Calculated properties

- rhombohedral Sb2Te3 (R-3m), +3.6% shear deformation between [11-20] and [0001]: LDA (remark: doubtful: the gap is so narrow that the bands may be crossed or inverted) calculated smallest direct gap 0.071 eV
- In3Ga2As5 (R3m): r²SCAN unit cell dimension a 4.196 Å, unit-cell parameter c 51.54 Å, ρ_calc 5.441 g/cm^3, mean nearest-neighbor separation 2.529 Å, shortest As–X distance (X in the first shell) 2.450 Å, longest As–neighbour distance in the first coordination sphere 2.646 Å